DFT results

compound, case, theory, remark, result
Al2O3/Al0.25Ga0.75N(0001) interface with a nearby oxygen vacancy, "N-face (000-1) Al0.25Ga0.75N/a-Al2O3 interface 2, site 1.7 Å into the Al2O3, bonded to 3 Al", hybrid DFT (HSE06), one site in one model; a metastable level; a lower structure may be missing; this method missed its lab check; includes rebonding, "ET,vert(+2→+1) − EV(Al0.25Ga0.75N) 4.01 eV; energy gained by relaxing the defect in charge state +1 from the geometry of charge state +2 1.06 eV; ET,vert(+1→+2) − EV(Al0.25Ga0.75N) 0.82 eV; energy gained by relaxing the defect in charge state +2 from the geometry of charge state +1 2.13 eV; ΔQ (+2/+1) 6.9 amu^½ Å"
N vacancy in the near-interface region of Si3N4 on polar-face Al0.25Ga0.75N, "in Al0.25Ga0.75N, 0.8 Å from interface 2 (Al0.25Ga0.75N (000-1), N face, against Si3N4), 3 Ga + 1 Si neighbours", hybrid DFT (HSE06), one site in one model; one charge is only metastable; this method missed its lab check; includes rebonding, "ET,vert(-2→-1) − EV(Al0.25Ga0.75N) 3.10 eV; energy gained by relaxing the defect in charge state -1 from the geometry of charge state -2 1.14 eV; ΔQ (-1/-2) 6.9 amu^½ Å"